[r2SCAN] PtIn₈O₈ (space group Fm3̄m): Pt-projected ⟨ωph⟩ = 139 1/cm, In-projected ⟨ωph⟩ = 152 1/cm, O-projected ⟨ωph⟩ = 410 1/cm